Calculated properties

tetragonal ZnCuNiTi (P4mm), Fe-on-Ni substitution, 25% Fe-doped by PBEsol → average DOS within approximately ±0.4 eV of the Fermi level 0.730 states/eV per atom
hexagonal Sn3CuAu2 (P63/mcm) by PW91 → average DOS within approximately ±0.4 eV of the Fermi level 0.374 states/eV per atom